First-principles data

With PET-MAD-S 1.6+D3(BJ) (machine-learned potential), we obtain for rhombohedral Mg₂PH [R3̄m, No. 166] (remark: without LO-TO splitting) a highest zone-center phonon frequency of 1826 cm⁻¹.